Simulation summary

According to LC-ωPBE, a Ge dangling bond backed by two Si and one Ge near the interface of SiO2 on relaxed Si0.5Ge0.5(001) (0.5 Å into the Si0.5Ge0.5 from interface 2, total charge 0, reaction: Ge• + H2 → Ge-H + H) (remark: one path at one site in one model; the same calculation in HSE06 missed its lab check) has a reaction energy for infinitely separated reactants and products of 1.09 eV.
At the DFT-r2SCAN level, an unsaturated bond on a Ge atom bonded to three other Ge atoms, close to the interface of GeO2 on Ge(001), model 2 (0.2 Å into the Ge from interface 2, total charge 0, reaction: Ge• + H2 → Ge-H + H) (remark: one path at one site in one model; not checked against measurements) shows a reaction energy for infinitely separated reactants and products of 1.64 eV.